Calculated properties

Crystal & Space group & Case & Functional & Remark & Result & observed \\
\hline
tetragonal Cs4TeHI & I4mm & neutral V_Cs center (next to 2 H), supercell size: 35 atoms & r2SCAN & - & net spin magnetic moment per cell 1 Bohr magnetons; maximum local spin moment 0.174 Bohr magnetons & - \\
orthorhombic EuSe2 & Immm & - & PBEsol & - & density of electronic states g(E) within roughly 0.4 eV on either side of the Fermi level 1.652 states/eV per atom; spin polarization around the Fermi energy 86.06 %; maximum local spin moment 6.287 Bohr magnetons & - \\
InAu2Sb & Pmmn & (100) surface, 8.7 Å film & r2SCAN & - & density of electronic states g(E) within roughly 0.2 eV on either side of the Fermi level 0.308 states/eV per atom & - \\
monoclinic NbSn2PtTe8 & P2/m & - & SCAN & - & density of electronic states g(E) within roughly 0.4 eV on either side of the Fermi level 0.522 states/eV per atom & - \\
orthorhombic MgPt2Ga & Fmmm & - & LDA & - & theoretical band-gap energy 0.00 eV & - \\
monoclinic K2PuCl6 & C2/m & - & PBEsol+SOC & - & magnetization M 0.41 Bohr magnetons per atom & - \\
tetragonal TiVMoCo & P4mm & - & HSE06 & - & density of electronic states g(E) within roughly 0.2 eV on either side of the Fermi level 0.418 states/eV per atom; ⟨vF⟩ 2.621 10⁵ m/s & - \\
rhombohedral AlCl3 & R-3 & sheet, number of layers: 3 & optB88-vdW & - & theoretical min. direct gap 5.617 eV & - \\
tetragonal PtAu2 & I4/mmm & neutral Pt_i center, supercell size: 27 atoms & r2SCAN & - & largest atomic shift in the host crystal 1.112 Å & - \\
Nb8AsP7 & P1 & neutral O interstitial, 32-atom cell & r2SCAN & - & theoretical HOMO-LUMO gap 0.000 eV & - \\
rhombohedral Ag2CuAl2 & R3m & - & HISS & - & density of electronic states g(E) within roughly 0.2 eV on either side of the Fermi level 0.253 states/eV per atom & - \\
orthorhombic Sc2Pd5Al & Pbam & Cd_Pd center (next to 2 Al, 7 Pd and 4 Sc), 1 out of 20 & PBEsol & - & ΔE_sub 1.98 eV & - \\
trigonal Ca3Au2AgIn3 & P31m & neutral V_Au center, 27-atom cell, μi = μi(pure element) & r2SCAN & - & energy of formation 1.69 eV & - \\
CuHg2InS4 & Pmn21 & Zn substituting for Cu, 1 in 4 & PET-OMat-S (machine-learned potential) & - & ΔE_sub -0.70 eV & - \\
tetragonal AuAg15In4 & P4/mmm & Ga_In center (site 2 of 2), 1 out of 8 & PBEsol & - & ΔE_sub 0.18 eV & - \\
rhombohedral PtNi2Ge4 & R-3m & - & PET-OMat-S (machine-learned potential) & - & lowest zone-center optical phonon frequency (negative if imaginary) 73.38 cm^-1 & - \\
MgZnCo4S8 & F-43m & neutral S vacancy (next to 3 Co and 1 Mg), 28-atom cell, from the pure elements & r2SCAN & - & energy of formation 2.67 eV & - \\
tetragonal CrN & I4/m & - & rMS-RPBEl & - & density of electronic states g(E) within roughly 0.2 eV on either side of the Fermi level 0.800 states/eV per atom & - \\
cubic Cu2O & Pn-3m & Ga_Cu center, 1 out of 16 & M05 & - & theoretical largest gap near EF 2.241 eV; theoretical HOMO-LUMO gap 2.241 eV & undoped Cu2O (cuprite, Pn-3m): band gap = 2.0 eV \\
monoclinic ZrAg5(1 0 0) slab & C2/m & thickness t = 13.1 Å & r2SCAN & - & theoretical band-gap energy 0.00 eV & - \\
monoclinic In3GaAl2P6 & Pm & neutral V_P center (site 5 of 6), 24-atom cell, μi = μi(pure element) & LAK & doubtful: it includes the strain energy of another functional's geometry & energy of formation 3.32 eV & - \\
tetragonal NdFe2Si2(1 0 1) slab & I4/mmm & thickness t = 3.7 Å & PBEsol & - & E_surf 2.30 J/m² & - \\
CrMnAl2 & P4mm & (110) surface, 6.1 Å film & r2SCAN & - & density of electronic states g(E) within roughly 0.2 eV on either side of the Fermi level 0.326 states/eV per atom & - \\
Ta2WMoC4 & P3m1 & Hf substituting for Ta (site 1 of 2), 1 in 8 & LDA & doubtful: it includes the strain energy of another functional's geometry & ΔE_sub 0.48 eV & - \\